## Al5 Co4 Pt1 [P4/mmm], +3.38% shear strain between [110] and [001]
DFT-HSE06 results
computed bandgap energy: 0.00 eV

## Br7 Ca2 I1 Pb2 [Cm]
rev-vdW-DF2 results
conduction-band effective mass: 0.69 m_e